Calculated properties

## ordered Ba$_{0.5}$Ca$_{1.5}$Ge(0 1 0) surface (space group Pmc2$_{1}$), film 9.0 angstroms in thickness
r2SCAN+D3(BJ) results
electron affinity: 2.35 eV

## ilmenite-type SnZnO$_{3}$(0001) surface (space group R$\bar{3}$), film 14.0 angstroms in thickness
DFT (r2SCAN) results
electron affinity: 4.53 eV

## AuCaSb(10$\bar{1}$0) surface (space group P6$_{3}$mc), film 12.1 angstroms in thickness
DFT (r2SCAN) results
electron affinity: 3.83 eV

## Ga2TeSe (space group C2/m), sheet, 3 layers
PBEsol+D3(BJ) results
electron affinity: 3.99 eV

## PtSnO$_{4}$ (space group C2/m), free-standing 2D crystal, 3-layer-thick film
DFT (LDA) results
electron affinity: 5.67 eV

## AlGa$_{3}$PAs$_{3}$(11$\bar{2}$0) surface (space group P3m1), film 4.0 angstroms in thickness
DFT-PBEsol results
electron affinity: 3.81 eV

## InZnAgSe$_{3}$(0 1 0) surface (space group Cm), film 4.1 angstroms in thickness
hybrid DFT (HSE06) results
electron affinity: 3.62 eV

## AlIn$_{2}$N$_{2}$As(1 0 0) surface (space group Imm2), film 5.5 angstroms in thickness
rev-vdW-DF2 results
electron affinity: 4.80 eV